Simulation summary

Q: What does r²SCAN give for migration of the silicon vacancy in RuSi in Pm-3m, No. 221 (self-diffusion, μ limits set by elemental reference phases or by vacancy formation energy reaching zero, no competing compounds included) (remark: this method missed its lab check; diffusion in real samples may be far faster)?
A: The Q with thermal equilibrium vacancies (Ru-rich limit) is 1.91 eV and the Q with thermal equilibrium vacancies (Si-rich limit) is 2.18 eV.

Q: What does RPBE on r2SCAN geometries give for vacancy-mediated molybdenum diffusion in Ru2Al3 in I4/mmm, No. 139 (substitutional on the Ru site, paired with a Ru vacancy, chemical potentials limited by the elemental phases or spontaneous vacancy formation, competing compounds neglected) (remark: the same calculation in r2SCAN missed its lab check; an upper bound; diffusion in real samples may be far faster)?
A: The Q with thermal equilibrium vacancies (Ru-rich limit) is 5.05 eV and the Q with thermal equilibrium vacancies (Al-rich limit) is 3.36 eV.

Q: What does optB86b-vdW on r2SCAN geometries give for vacancy-mediated osmium diffusion in TiB2 in P6/mmm, No. 191 (substitutional on the Ti site, paired with a Ti vacancy, chemical potentials limited by the elemental phases or spontaneous vacancy formation, competing compounds neglected) (remark: the same calculation in r2SCAN missed its lab check; may not be converged with the cell's size; diffusion in real samples may be far faster)?
A: The Q with thermal equilibrium vacancies (Ti-rich limit) is 10.20 eV and the Q with thermal equilibrium vacancies (B-rich limit) is 6.91 eV.

Task: estimate the r²SCAN result for vacancy-mediated manganese diffusion in MoC in P-6m2, No. 187 (substitutional on the Mo site, paired with a Mo vacancy, chemical potentials limited by the elemental phases or spontaneous vacancy formation, competing compounds neglected) (remark: this method missed its lab check; diffusion in real samples may be far faster).
Answer: Q with thermal equilibrium vacancies (Mo-rich limit) 8.66 eV and Q with thermal equilibrium vacancies (C-rich limit) 8.23 eV